We ran rigid-ion Morse (force field) on GeLi8O6 (No. 148) and found that its Voigt–Reuss–Hill shear modulus is 41.32 GPa, its aggregate Young's modulus Y (VRH) is 113.1 GPa, its elastic constant C11 is 187.8 GPa, its elastic constant C12 is 130.0 GPa, its elastic constant C13 is 96.93 GPa and its elastic constant C33 is 272.2 GPa. When GeO2 (Pa-3) is calculated with PET-OMAD-S (machine-learned potential), the Voigt–Reuss–Hill shear modulus is 150.9 GPa, the aggregate Young's modulus Y (VRH) is 379.2 GPa, the elastic constant C11 is 456.0 GPa, the elastic constant C12 is 161.1 GPa, the elastic constant C44 is 153.2 GPa and the ν_VRH is 0.256. When GeO2 (amorphous) is measured, the shear modulus is 18 GPa. When GeO2 (amorphous, glass) is measured, the Young's modulus is 43.3 GPa. When GeO2 (amorphous, vitreous) is measured, the Poisson's ratio is 0.197 (298 K). We ran PET-OMat-S (machine-learned potential) on RuCu3 (P4/mmm) and found that its Voigt–Reuss–Hill shear modulus is 53.22 GPa, its aggregate Young's modulus Y (VRH) is 144.8 GPa, its elastic constant C11 is 241.9 GPa, its elastic constant C12 is 138.8 GPa, its elastic constant C13 is 153.0 GPa and its elastic constant C33 is 190.0 GPa. We ran SevenNet-0 (machine-learned potential) on the gallium aluminum arsenide Ga2AlAs3 (No. 21) and found that its Voigt–Reuss–Hill shear modulus is 28.80 GPa, its aggregate Young's modulus Y (VRH) is 74.67 GPa, its ω_max(Γ) of the simulation cell is 311.9 cm⁻¹, its energy relative to the I-4m2 ordering is -2.496 meV/atom, its ν_VRH is 0.296 and its empirical-model Hv is 4.349 GPa. When ordered NiS0.5Se0.5 (No. 156) is calculated with SevenNet-0 (machine-learned potential), the Voigt–Reuss–Hill shear modulus is 10.21 GPa, the aggregate Young's modulus Y (VRH) is 29.36 GPa, the elastic constant C11 is 86.45 GPa, the elastic constant C12 is 73.05 GPa, the elastic constant C13 is 66.02 GPa and the elastic constant C33 is 139.3 GPa. We ran PET-OMAD-S (machine-learned potential) on ordered HgS0.5Se0.5 (No. 8) and found that its Voigt–Reuss–Hill shear modulus is 12.87 GPa and its aggregate Young's modulus Y (VRH) is 35.70 GPa. When BrK2Na2P (No. 99) is calculated with LDA, the Voigt–Reuss–Hill shear modulus is 9.67 GPa, the aggregate Young's modulus Y (VRH) is 25.15 GPa, the elastic constant C11 is 43.06 GPa, the elastic constant C12 is 3.39 GPa and the elastic constant C13 is 16.58 GPa. We ran PET-OMat-S (machine-learned potential) on titanium arsenide (TiAs) (No. 194) (starting from the P63/mmc structure) and found that its Voigt–Reuss–Hill shear modulus is 68.46 GPa, its aggregate Young's modulus Y (VRH) is 172.0 GPa, its elastic constant C11 is 176.6 GPa, its elastic constant C12 is 74.34 GPa, its elastic constant C13 is 91.93 GPa and its elastic constant C33 is 192.2 GPa.